DFT results

crystal  space group  method  remark  ΔHf [eV atom⁻¹]  measured
Ni₂Ta₂Y  I4/mmm  MACE-MPA-0 (machine-learned potential)  -  -0.15  -
GeO₄Ti  C222₁  vdW-DF-cx  doubtful: it includes the strain energy of another functional's geometry  -2.33  -
Ba₂BrClO₂Zn  I4mm  r2SCAN  -  -2.48  -
MoRuTaTi  P4mm  r2SCAN  -  -0.43  -
LaSi₃Zn  I4̄m2  MACE-MPA-0 (machine-learned potential)  -  -0.28  -
PbSe₅Zn₄  Imm2  r2SCAN  -  -0.73  -
AlO₃Y  P3m1  GAM  -  -2.50  AlO3Y (perovskite, Pnma): formation enthalpy -1813.4 kJ/mol (298 K)
C₃Hf₄N  Pm3̄m  r2SCAN  -  -1.39  -